{"compound": "Zn7Si3O12Te", "space_group": "P-43n", "method": "hybrid DFT (HSE06)", "calculated electronic band gap [eV]": 4.20}
{"compound": "Ti3ZnGa6Al2", "space_group": "P4/mmm", "method": "DFT (r2SCAN)", "rigidity modulus [GPa]": 61, "Young's modulus (Y) [GPa]": 155}
{"compound": "Cu6Au3BeZn5", "space_group": "Imm2", "method": "DFT (r2SCAN)", "magnetic moment [μ_B/atom]": 0.00}
{"compound": "NaBa4SiS4", "space_group": "C2", "method": "DFT (r2SCAN)", "formation enthalpy [eV atom⁻¹]": -1.93}
{"compound": "W4ReAlSi4", "space_group": "P4/nmm", "method": "DFT (r2SCAN)", "compression modulus [GPa]": 252}
{"compound": "HfSn3O8", "space_group": "Pmn21", "method": "DFT (r2SCAN)", "volume [A^3/atom]": 12.2}
{"compound": "SrCu2Al2", "space_group": "I4/mmm", "method": "DFT (r2SCAN)", "compression modulus [GPa]": 66}
{"compound": "PbBi2Te7", "space_group": "P-3m1", "method": "r2SCAN+rVV10", "remark": "without spin-orbit coupling", "calculated electronic band gap [eV]": 0.69}